magnesite (MgCO3) (R-3c); an optimally tuned hybrid (PBE-based); calculated excess of the least direct gap over the band gap, by the optimally tuned hybrid 0.47 eV; tuned share of exact exchange at short range 36.6 %; spread of the Wannier function that it's tuned on 1.64 Å²
AgHg2BS4 (I-4); an optimally tuned hybrid (PBE-based, with a spin-orbit correction); calculated excess of the least direct gap over the band gap, by the optimally tuned hybrid 0.00 eV
Ruddlesden-Popper Ba2ZrS4; an optimally tuned hybrid (PBE-based, with a spin-orbit correction); calculated excess of the least direct gap over the band gap, by the optimally tuned hybrid 0.12 eV
Zn4O3Te (I-42m, #121); an optimally tuned hybrid (PBE-based, with a spin-orbit correction); calculated excess of the least direct gap over the band gap, by the optimally tuned hybrid 0.10 eV
K2LiAlAs2 (Ibam); an optimally tuned hybrid (PBE-based, with a spin-orbit correction); calculated excess of the least direct gap over the band gap, by the optimally tuned hybrid 0.05 eV
Li3ScO3 (R-3, #148); an optimally tuned hybrid (PBE-based); calculated excess of the least direct gap over the band gap, by the optimally tuned hybrid 0.26 eV; tuned share of exact exchange at short range 30.3 %; spread of the Wannier function that it's tuned on 0.99 Å²
SrYScTe4 (P2/m); an optimally tuned hybrid (PBE-based, with a spin-orbit correction); calculated excess of the least direct gap over the band gap, by the optimally tuned hybrid 0.00 eV
Sc3O3(BO3) (Cm, #8); an optimally tuned hybrid (PBE-based); calculated excess of the least direct gap over the band gap, by the optimally tuned hybrid 0.06 eV; tuned share of exact exchange at short range 25.9 %; spread of the Wannier function that it's tuned on 1.17 Å²
BaSi6N8 (Imm2, #44); an optimally tuned hybrid (PBE-based, with a spin-orbit correction); calculated excess of the least direct gap over the band gap, by the optimally tuned hybrid 0.43 eV
YBO3 (yttrium borate) (Cmcm, #63); an optimally tuned hybrid (PBE-based, with a spin-orbit correction); calculated excess of the least direct gap over the band gap, by the optimally tuned hybrid 0.04 eV
Ag2InGaTe2Se2 (C2); an optimally tuned hybrid (PBE-based, with a spin-orbit correction); calculated excess of the least direct gap over the band gap, by the optimally tuned hybrid 0.00 eV
beta-TaON (P21/c); an optimally tuned hybrid (PBE-based, with a spin-orbit correction); calculated excess of the least direct gap over the band gap, by the optimally tuned hybrid 0.21 eV
benitoite-type BaSi4O9; an optimally tuned hybrid (PBE-based, with a spin-orbit correction); calculated excess of the least direct gap over the band gap, by the optimally tuned hybrid 0.21 eV
Ga2TeS2 (I41md); an optimally tuned hybrid (PBE-based, with a spin-orbit correction); calculated excess of the least direct gap over the band gap, by the optimally tuned hybrid 0.02 eV
zinc blende beryllium selenide (F-43m, #216); an optimally tuned hybrid (PBE-based, with a spin-orbit correction); calculated excess of the least direct gap over the band gap, by the optimally tuned hybrid 2.01 eV
Si2Se (Cmcm, #63); an optimally tuned hybrid (PBE-based, with a spin-orbit correction); calculated excess of the least direct gap over the band gap, by the optimally tuned hybrid 0.00 eV